Computed values

At the PBEsol level, calcium-doped tetragonal ZrO2 (space group P42/nmc) with Ca on 6.25% of its cation sites and compensating vacancies on 3.12% of its O sites (on a (111) polar-phase template at +2% epitaxial strain, in its own energetically favored orientation, one Zr30Ca2O62 quasirandom configuration) (remark: not checked against measurements; the tetragonal cell is distorted, and is tetragonal only on average) shows a minimum pseudocubic lattice parameter of 5.130 Å, a pseudocubic lattice parameter bpc, with apc ≤ bpc ≤ cpc of 5.148 Å and a largest pseudocubic lattice parameter of 5.174 Å.